Calculated properties

We ran DFT (PBEsol) on In2AlSb3 (I-4m2) (remark: without LO-TO splitting) and found that its highest-frequency Γ mode without LO–TO splitting is 304 cm^-1.
We ran r2SCAN+D3(BJ) on MgZn2S3 (P3m1) and found that its V/N is 20.2 Å3/atom.